Calculated properties

SnPtSe4 in P2/m, sheet, 4 layers
functional: rVV10
mean distance to the nearest neighbour: 2.608 Å
height between the outermost atoms: 19.91 Å
mean spacing of the layers: 5.619 Å

ordered Mg0.5Zn0.5O in R-3m, No. 166, (11-20) face, thickness t = 6.1 Å
functional: DFT (PBE)
mean distance to the nearest neighbour: 2.013 Å
distance between the film's outermost nuclei: 4.481 Å
shortest distance between two atoms: 1.991 Å

rhombohedral antimony in R-3m, No. 166, (11-20) face, thickness t = 17.3 Å
functional: DFT (PBEsol)
mean distance to the nearest neighbour: 2.856 Å
distance between the film's outermost nuclei: 14.73 Å
shortest distance between two atoms: 2.800 Å

delafossite PdCoO2 in R-3m, (11-20) surface, 8.4 Å film
functional: DFT (LDA)
mean distance to the nearest neighbour: 1.867 Å
distance between the film's outermost nuclei: 6.922 Å
shortest distance between two atoms: 1.806 Å

ordered Hf0.5Zr0.5STe0.5Se0.5, two-dimensional (2D) nanosheet
functional: DFT (PBE)
mean distance to the nearest neighbour: 2.636 Å
height between the outermost atoms: 3.830 Å
lattice constant a: 7.557 Å
lattice constant b: 13.04 Å
mean distance from Se to its 3 nearest neighbours: 2.696 Å
mean distance from Te to its 3 nearest neighbours: 2.900 Å

ordered In0.5Ga0.5Se in P3m1, No. 156, two-dimensional (2D) nanosheet, 2-layer-thick film
functional: PBE+D3(BJ)
mean distance to the nearest neighbour: 2.573 Å
height between the outermost atoms: 13.31 Å
mean spacing of the layers: 8.075 Å

ordered Mg0.5Cd0.5Cl2 in C2/m, No. 12, two-dimensional (2D) nanosheet, 2-layer-thick film
functional: PBE+D3(BJ)
mean distance to the nearest neighbour: 2.540 Å
height between the outermost atoms: 8.785 Å
mean spacing of the layers: 5.899 Å

alpha-PbO2-type titanium dioxide, (001) face, thickness t = 7.3 Å
functional: DFT (r2SCAN)
mean distance to the nearest neighbour: 1.856 Å
distance between the film's outermost nuclei: 6.430 Å
shortest distance between two atoms: 1.797 Å

ordered W0.5Mo0.5Si2 in C2/m, No. 12, (100) face, thickness t = 7.9 Å
functional: DFT (PBE)
mean distance to the nearest neighbour: 2.551 Å
distance between the film's outermost nuclei: 6.355 Å
shortest distance between two atoms: 2.541 Å

SrHg in Pm-3m, (110) surface, 14.2 Å film
functional: DFT (PBE)
mean distance to the nearest neighbour: 3.418 Å
distance between the film's outermost nuclei: 11.34 Å
shortest distance between two atoms: 3.382 Å

ordered W0.4Mo0.6 in C2/m, No. 12, (100) face, thickness t = 19.2 Å
functional: DFT (PBEsol)
mean distance to the nearest neighbour: 2.646 Å
distance between the film's outermost nuclei: 17.61 Å
shortest distance between two atoms: 2.507 Å

MnP-type PdGe in Pnma, (010) surface, 7.1 Å film
functional: DFT (r2SCAN)
mean distance to the nearest neighbour: 2.460 Å
distance between the film's outermost nuclei: 5.217 Å
shortest distance between two atoms: 2.438 Å